crystal & case & functional & remark & result \\
\hline
bare a-HfO$_2$ & reaction [C2H6N]* + Ru(EtCp)2 → EtCp* + [C2H6N]Ru(EtCp) (Ru(EtCp)2 = bis(ethylcyclopentadienyl)ruthenium) at a full inhibitor layer of (dimethylamino)trimethylsilane (bound by SiMe3(NMe2) → SiC3H9* + C2H6N*; 0.8 per nm²), 1.19 nm² surface unit cell & r²SCAN+rVV10 & not checked against measurements; an unconfirmed saddle; one patch of a glass that a learned potential made & E$_{TS}$ − E(separated reactants) 2.62 eV; surface reaction barrier starting from the adsorbed state 3.75 eV \\
clean W(110) surface & reaction Hf(NMe2)4 → C8H23HfN4* + H* (by C-H scission; Hf(NMe2)4 = tetrakis(dimethylamido)hafnium) at a full inhibitor layer of butylsilane (bound by SiH3(nBu) → SiC4H11* + ½ H2; 4.7 per nm²), 1.48 nm² surface unit cell & optB88-vdW//r²SCAN+rVV10 & not checked against measurements & E$_{TS}$ − E(separated reactants) 1.89 eV; surface reaction barrier starting from the adsorbed state 2.74 eV; E$_{TS}$(inhibited) − E$_{TS}$(uninhibited), each at its best site 4.81 eV \\